First-principles data

| formula | system | method | remark | initial-state Ga 1s binding-energy shift (relative to its element's mean in the defect-free film) [eV] | initial-state Ga 1s binding-energy shift (relative to the same atom without the defect) [eV] |
|---|---|---|---|---|---|
| amorphous oxide of Ga and Zn in the atomic ratio 5:1 | Ga atom (bonded to 4 O; 3.20 Å from the defect) at interstitial H (charge -1; as H on metal; nearest metals Ga at 1.6 Å, Ga at 2.3 Å, Ga at 2.6 Å, Ga at 3.0 Å and Ga at 3.2 Å) | r2SCAN meta-GGA | not checked against measurements; a learned potential made the glass; usually not the lowest form at this charge; without the cell's charged background, about 0.2 eV higher per unit of positive charge; with the core hole its sign may differ | 0.02 | -0.01 |